Computed values

Compound	Symmetry	System	Functional	Volume [Å³/atom]
barium strontium tungsten sulfide (Ba₂SrWS₆)	C2/m	-	HSE	26.6
Al₈SiCN₄S₂	Amm2	under uniaxial strain of -4.5% in the [100] direction	r²SCAN	13.5